Simulation summary

crystal; case; method; remark; energy relative to 0.667 rutile TiO2 + 0.333 rutile SnO2 [meV per formula unit]
a (001) superlattice of rutile TiO2 and SnO2; 2 and 1 cation planes in turn, stress-free; GGA-PBEsol; "not checked against measurements; the rutile cell can't hold a distortion that may lower it"; 93.3